Computed values

| Crystal | Symmetry | System | Method | Remark | Result | experimental value |
|---|---|---|---|---|---|---|
| Ag1 In1 O2 | R3m | - | revPBE | doubtful | density of states within about 0.2 eV of the Fermi level 0.029 states/eV per atom | - |
| Hf1 O6 Sr2 Ti1 | Pmm2 | - | PBEsol | doubtful | hole mass (harmonic mean over directions) 1.317 m_e | - |
| Mo1 O4 Sr2 | I4/mmm | at 6 GPa | r2SCAN+rVV10 | - | density of states within about 0.2 eV of the Fermi level 0.308 states/eV per atom | - |
| O4 Ti1 W1 | Cmmm | +0.75% uniaxial strain along [001] | PET-OMAD-S (machine-learned potential) | - | energy relative to the unstrained cell 0.544 meV/atom; uniaxial stress, positive in tension 2.125 GPa | - |
| Ni2Al | P-3m1 | -1% biaxial strain in the (11-20) plane | vdW-DF-C09 | - | theoretical band gap 0.0 eV | - |
| C7 Nb3 Ta4 | R3m | +2% biaxial strain in the (0001) plane, other dimensions held | PBEsol | - | density of states within about 0.4 eV of the Fermi level 0.343 states/eV per atom; energy relative to the unstrained cell 20.47 meV/atom; mean in-plane stress, positive in tension 14.40 GPa | - |
| Nb1 S1 Se1 | - | nanosheet, +1% biaxial strain in its plane | PW91 | - | theoretical band gap 0.0 eV | - |
| Fe1 Ti1 | Pm-3m | - | PBEsol | - | lattice constant a 2.917 Å; density 6.942 g/cm³; mean distance to the nearest neighbour 2.526 Å; shortest distance from Fe to its first shell of neighbours 2.526 Å; longest distance from Fe to its first shell of neighbours 2.526 Å | a = 2.978 Å (CsCl type, about 50 at% Fe), density = 6.5 g/cm³ (CsCl type) |